Computed values

* In₃BN₄ (space group P4̄3m): SOGGA (remark: without LO-TO splitting) highest zone-center phonon frequency 693 cm⁻¹
* pyrite-type GeN₂: HSE06 volume 8.4 Å³ per atom